DFT results

| Formula | Symmetry | Functional | V/N [Å^3/atom] |
|---|---|---|---|
| Cu-Ag-Al compound Cu<sub>4</sub>Ag<sub>2</sub>Al<sub>9</sub> | C2/m | r²SCAN | 14.7 |
| ZnCdNbN<sub>3</sub> (zinc cadmium niobium nitride) | Cm | GGA-PBEsol | 13.7 |